{"formula": "tetragonal Ge3 P1 Ru4 Y2", "sg": "P4mm", "xc": "DFT (r2SCAN)", "average volume per atom [A^3/atom]": 17}
{"formula": "orthorhombic barium platinum germanide (Ba₂Pt₃Ge₅)", "sg": "Ibam", "xc": "DFT (r2SCAN)", "average volume per atom [A^3/atom]": 21}